1. Al3Ru2 (space group I4/mmm, #139), antisite Ru on the Al sublattice (RuAl), aluminum site, Wyckoff 2a: RPBE μ_Ru of the defect atom (local, > 0 if aligned with the cell moment) 1.27 μ_B